With revPBE, we obtain for Ga4AsN3 (P-43m) (remark: doubtful: it includes the strain energy of another functional's geometry) an energy of mixing from GaAs and GaN in the F-43m structure of 285.7 meV/atom.